| Crystal | System | Functional | Remark | Result |
|---|---|---|---|---|
| free-standing (011) slab of polar orthorhombic (Pca21) Hf0.5Zr0.5O2 with 4 cation layers | polar axis c, Hf and Zr in alternate planes, with 1 × (OH⁻ added on the positive face and H⁺ added on the negative face) per 37 Å² cell | one-shot HSE06 on r2SCAN+rVV10 orbitals and geometries | this method missed its lab check; sensitive to the arrangement of H; the k-mesh can miss a band edge | ionization energy from the bulk VBM at the positive polar surface 8.03 eV; E_vac − E_VBM(bulk) at the negative polar surface 6.90 eV |
| freestanding (112)-oriented tetragonal ZrO2 (P42/nmc) thin film with a thickness of 10 cation layers | indexed on a 3.6 × 3.6 × 5.2 Å cell, bare | r2SCAN+rVV10 | the same calculation in HSE06 missed its lab check; the k-mesh can miss a band edge | depth of the bulk valence band maximum below the average of the two surface vacuum levels 7.04 eV |
| freestanding HfO2 membrane with (-111) faces and 5 cation layers, derived from the monoclinic P21/c polymorph | with 2 × (O replaced by NH) on each face per 44 Å² cell | one-shot HSE06 on r2SCAN+rVV10 orbitals and geometries | this method missed its lab check; sensitive to the arrangement of H; the k-mesh can miss a band edge | depth of the bulk valence band maximum below the average of the two surface vacuum levels 6.83 eV |